| crystal | case | theory | distance from the Y atom to its nearest neighbour, Se (charge 0) [Å] | displacement of the Y atom from the lattice site (charge 0) [Å] | distance from the Y atom to its nearest neighbour, Se (charge -1) [Å] | displacement of the Y atom from the lattice site (charge -1) [Å] | distance from the Y atom to its nearest neighbour, Se (charge -2) [Å] | displacement of the Y atom from the lattice site (charge -2) [Å] |
|---|---|---|---|---|---|---|---|---|
| 2H-molybdenum(IV) selenide | Y-for-Mo substitution (Y_Mo) | DFT-HSE06 | 2.70 | 0.00 | 2.69 | 0.01 | 2.69 | 0.03 |